Simulation summary

We ran HSE06 on r2SCAN geometries on an O atom (bonded to 2 In and 1 Ga; 3.69 Å from the defect) at interstitial H (charge +1; as a hydroxyl; nearest metals Zn at 2.5 Å, In at 2.8 Å, In at 2.8 Å, Ga at 3.0 Å and In at 3.1 Å) in amorphous InGaZnO<sub>4</sub> quenched at 270 K/ps (remark: such values missed their lab check; a learned potential made the glass) and found that its quadrupole coupling C_Q of ¹⁷O is 5.72 MHz.